First-principles data

formula, symmetry, system, functional, calculated bandgap [eV]
CuLaCaTe3, "P21/m, monoclinic", "(001) surface, d_slab = 9.6 Å", DFT-HSE06, 1.53
Pd5Pt, "C2/m, monoclinic", "(100) surface, d_slab = 4.5 Å", DFT-r2SCAN, 0.00
ZrSb, Cmcm, "(010) surface, 5.2 Å film", mTASK, 0.00
NbHf4N4, "I4/m, tetragonal", -, DFT-HSE06, 0.00